First-principles data

According to rev-vdW-DF2, adsorbed CN on the Al/Ru-terminated (110) surface of RuAl (1.01 nm² cell) (remark: not checked against measurements) has a mean formation energy per adsorbate at 10.9 per nm², referenced to CH4(g), NH3(g) and H2(g) of 2.54 eV and a mean formation energy per adsorbate at 11.8 per nm², referenced to CH4(g), NH3(g) and H2(g) of 2.73 eV.

According to DFT (PBEsol), the Pd monomer at an A step (square microfacet) on Pt(111) (remark: the same calculation in r2SCAN+rVV10 missed its lab check on barriers) has a hop barrier on the terrace at the top of the step of 0.222 eV, a barrier to adatom hopping along the ascending step edge, on the lower terrace side of 0.696 eV, a step-descent barrier by hopping, from the upper step edge of 0.517 eV, a saddle-point energy for hopping down the step relative to the terrace-diffusion saddle point of 0.141 eV, a step-edge exchange barrier for downward transport, referenced to the adatom at the upper edge of 0.621 eV and an ESB for descent by exchange (descent transition state relative to terrace transition state) of 0.245 eV.

According to RPBE//r2SCAN+rVV10, the etch step HBr(g) → Br (on 1 Al) + H (on 1 O), with the surface's O-Al and O-Al parted (HBr splitting its H-Br bond, starting over Al and O) on non-crystalline Al2O3 bearing 7.2 fluorine atoms per nm² (1.11 nm² cell) (remark: not checked against measurements; a lower path may exist; a surface atom is also pulled from its site; one patch of a glass that a learned potential made; the surface is metastable, as it has a lower form) has an E(TS) − E(adsorbed reactants) of 0.45 eV, a ΔE_TS vs. isolated reactants of 0.22 eV and a backward activation energy E_a,b of 1.17 eV.

According to optB88-vdW//rev-vdW-DF2, the reaction N2H4* → 2 NH2* on Ru(10-15) precovered with 1.2 dmpd per nm² (1.69 nm² cell, dmpd: 2,4-dimethylpentadienyl) (remark: the same calculation in rev-vdW-DF2 missed its lab check on clean surfaces' barriers; any barrier to entering the layer is left out) has an E_TS − E(gas-phase reactant) of -1.35 eV.